Calculated properties

* tetragonal Ag2 O5 Se2 Sr3 Y2 [I4/mmm, #139]: SevenNet-l3i5 (machine-learned potential) volume 19 Å³/atom
* tetragonal Ir2 Sn1 Ti1 [I4/mmm, #139]: DFT-r2SCAN volume 16 Å³/atom